a (010)-oriented NaBiCl4 surface (space group #13) (slab: large) was studied in the study of adsorption in HSE06 (starting from r2SCAN's structures), where its adsorption energy of N2 by HSE06 equals -0.11 eV.